First-principles data

We ran optB86b-vdW on r2SCAN geometries on Ga migration by the vacancy mechanism in Ti2CN (I41/amd) (an ordered alloy, on Ti's site, paired with a vacancy of Ti) (remark: the same calculation in r2SCAN missed its lab check; diffusion in real samples may be far faster) and found that its Ea for diffusion, equilibrium cv, vs. bulk Ti is 9.83 eV.